{"compound": "LaYCu2Bi4", "space_group": "P4mm", "method": "r²SCAN+rVV10", "mean Bader charge (La) [e]": 1.44, "mean Bader charge (Y) [e]": 1.65, "mean Bader charge (Cu) [e]": -0.22, "mean Bader charge (Bi) [e]": -0.66}
{"compound": "Y5Rh2Ag", "space_group": "I4/mcm", "method": "r2SCAN", "mean Bader charge (Y) [e]": 1.38, "mean Bader charge (Rh) [e]": -2.38, "mean Bader charge (Ag) [e]": -2.13}
{"compound": "BaTc2O8", "space_group": "C2/m", "method": "r2SCAN", "mean Bader charge (Ba) [e]": 1.75, "mean Bader charge (Tc) [e]": 2.61, "mean Bader charge (O) [e]": -0.87}
{"compound": "ScMgPd2Al4", "space_group": "Amm2", "method": "r2SCAN", "mean Bader charge (Sc) [e]": 1.56, "mean Bader charge (Mg) [e]": 1.59, "mean Bader charge (Pd) [e]": -3.42, "mean Bader charge (Al) [e]": 0.92}
{"compound": "C10H16Cl4Se", "space_group": "C2/c", "method": "r²SCAN+rVV10", "mean Bader charge (C) [e]": 0.00, "mean Bader charge (H) [e]": 0.05, "mean Bader charge (Se) [e]": 0.81, "mean Bader charge (Cl) [e]": -0.40}
{"compound": "NaTlCo2Cl6", "space_group": "C2/c", "method": "r²SCAN+U+rVV10", "mean Bader charge (Na) [e]": 0.89, "mean Bader charge (Tl) [e]": 0.77, "mean Bader charge (Co) [e]": 1.22, "mean Bader charge (Cl) [e]": -0.69}
{"compound": "Y8As3PS3", "space_group": "R-3m", "method": "r2SCAN", "mean Bader charge (Y) [e]": 1.63, "mean Bader charge (As) [e]": -2.00, "mean Bader charge (P) [e]": -2.03, "mean Bader charge (S) [e]": -1.67}
{"compound": "CmPd3", "space_group": "Pm-3m", "method": "r2SCAN", "mean Bader charge (Cm) [e]": 1.41, "mean Bader charge (Pd) [e]": -0.47}
{"compound": "C5H5CuIN3O2", "space_group": "P2_1/c", "method": "r²SCAN+rVV10", "mean Bader charge (Cu) [e]": 0.45, "mean Bader charge (C) [e]": 0.40, "mean Bader charge (O) [e]": -0.52, "mean Bader charge (N) [e]": -0.76, "mean Bader charge (H) [e]": 0.26, "mean Bader charge (I) [e]": -0.44}
{"compound": "TlCaVCl6", "space_group": "P312", "method": "r²SCAN+U+rVV10", "mean Bader charge (Tl) [e]": 0.80, "mean Bader charge (Ca) [e]": 1.60, "mean Bader charge (V) [e]": 1.80, "mean Bader charge (Cl) [e]": -0.70}
{"compound": "EuAuGe", "space_group": "Imm2", "method": "r2SCAN", "mean Bader charge (Eu) [e]": 1.35, "mean Bader charge (Au) [e]": -0.99, "mean Bader charge (Ge) [e]": -0.36}
{"compound": "Mg3Sc2UN6", "space_group": "C2/m", "method": "r2SCAN", "mean Bader charge (Mg) [e]": 1.71, "mean Bader charge (Sc) [e]": 1.90, "mean Bader charge (U) [e]": 2.44, "mean Bader charge (N) [e]": -1.90}